monocation [Pb(OH)(H₂O)₄]⁺ in water solution, roughly square pyramidal, singlet by ωB97M-V/SMD//B3LYP-D4 with no outer waters -> highest occupied molecular orbital (HOMO) energy -9.929 eV, lowest virtual orbital energy εL (possibly a diffuse state) 0.627 eV, continuum-model energy of solvation -347.3 kJ mol⁻¹, molecular dipole moment referenced to the center of mass 5.29 D